Calculated properties

Calculations on a CsSi2(NH)(NH2)N2(001) slab (space group P21, #4) with r²SCAN+rVV10 yield an E_vac − E_VBM of 1.88 eV.